With PBEsol, we obtain for Pb$_4$CdSe$_5$ [I4/mmm] a wavenumber of the lowest-lying optical phonon at the Brillouin zone centre (negative if imaginary) of -39.91 1/cm, an onset energy of strong light absorption (abs. coeff. 10/μm) of 1.334 eV, a reflectivity at 589 nm of 58.70 %, a refractive index at a wavelength of 589 nm of 5.688, a 589 nm extinction coefficient of 3.219 and a refractive index at a wavelength of 193 nm of 1.149. Calculations on C$_{24}$H$_{10}$F$_{24}$N$_{10}$Rh$_2$ [P$\bar{1}$] with rVV10 yield a wavenumber of the lowest-lying optical phonon at the Brillouin zone centre (negative if imaginary) of 23.72 1/cm.